DFT-PBEsol run on BaSrCaFeO6 [P4/nmm] finished: volume = 13.2 A^3/atom
PET-OMat-S (machine-learned potential) run on TaRhCoZn [F-43m], +1.2% (110) biaxial strain finished: volume = 14.3 A^3/atom